Calculated properties

* a-InGaZnO (In:Ga:Zn = 1:4:1), In atom (bonded to 6 O; 3.72 Å from the defect) at an O vacancy holding one H (charge -1; as H on metal; the missing O was bonded to 1 In, 2 Ga and 1 Zn; nearest metals Zn at 2.1 Å, In at 2.2 Å, Ga at 2.2 Å, Ga at 2.8 Å and Zn at 3.1 Å): r²SCAN (remark: not checked against measurements; a learned potential made the glass; it may ionize in a larger cell; metals trap two of the electrons, and in HSE06 such forms are almost never as stable as charge +1; without the cell's charged background, about 0.2 eV higher per unit of positive charge; with the core hole its sign may differ) initial-state In 1s binding-energy shift (relative to its element's mean in the defect-free film) -0.41 eV, initial-state In 1s binding-energy shift (relative to the same atom without the defect) 0.07 eV